| Compound | Symmetry | System | Functional | Remark | Result |
|---|---|---|---|---|---|
| monoclinic ordered Sn0.1Si0.4Ge0.5 | Cm | neutral germanium monovacancy (site 3 of 5), calculated in a cell of 30 atoms | GGA-PBEsol | - | density of states within about 0.4 eV of the Fermi level 0.207 states/eV per atom |
| tetragonal ordered Mg0.5Zn0.5O | P4/mmm | - | GGA-PBE | - | formation energy -1.99 eV per atom |
| orthorhombic Ir1 O4 Rh1 | Cmmm | - | MACE-MPA-0 (machine-learned potential) | - | lowest optical phonon at the zone centre (negative if imaginary) 114.9 cm⁻¹ |
| tetragonal Br1 Ca1 P1 Sr1 | P4/mmm | (110) face, 9.2-Å-thick slab | GGA-PBEsol | - | ionization potential 3.33 eV |
| tetragonal scheelite bismuth vanadate | - | (001) face, 5.8-Å-thick slab | GGA-PBE | - | calculated smallest direct gap 2.684 eV |
| SrBiSbO6 | P312 | (11-20) surface, 10.9 Å film | GGA-PBEsol | - | electron affinity 5.89 eV |
| trigonal Al1 In2 O4 Sc1 | P-3m1 | neutral aluminum-on-scandium antisite, calculated in a cell of 32 atoms | r2SCAN meta-GGA | - | calculated gap between filled and empty levels 0.000 eV |
| rocksalt aluminum arsenide | - | (001) face, 7.9-Å-thick slab | GGA-PBEsol | - | density of states within about 0.2 eV of the Fermi level 0.536 states/eV per atom |
| δ-tungsten mononitride | - | - | LAK | - | density of states within about 0.4 eV of the Fermi level 0.514 states/eV per atom |
| CdI2-type platinum dioxide | - | sheet, 1L nanosheet | SevenNet-l3i5+D3(BJ) (machine-learned potential) | - | formation energy -0.30 eV per atom |
| rhombohedral ordered In0.8Ga0.2As0.4Sb0.6 | R3m | (11-20) face, 8.9-Å-thick slab | GGA-PBE | doubtful: it includes the strain energy of another functional's geometry | surface energy 0.37 J/m² |
| orthorhombic ordered Ga2Sn0.5Si0.5O5 | Amm2 | - | HSE06@PBE | - | calculated widest gap near the Fermi level 4.005 eV; calculated gap between filled and empty levels 4.005 eV |
| AlB2-type yttrium diboride | P6/mmm | substitutional hafnium on the yttrium site, site fraction 1/8 | r2SCAN meta-GGA | - | substitution energy -0.94 eV |
| monoclinic ordered W0.6Mo0.4 | C2/m | - | DFT-LDA | - | lattice constant a 12.93 Å; lattice constant b 4.429 Å; lattice constant c 2.709 Å; density 16.07 g/cm³; mean distance to the nearest neighbour 2.709 Å; β of the conventional cell 97.99 ° |
| cadmium selenide (CdSe) | - | (110) film, thickness ≈ 8 Å | GGA-PBE | - | work function 5.01 eV |
| trigonal Ga2 In1 O6 Sc1 | P-3m1 | (10-10) face, 11.5-Å-thick slab | GGA-PBEsol | - | surface energy 1.03 J/m² |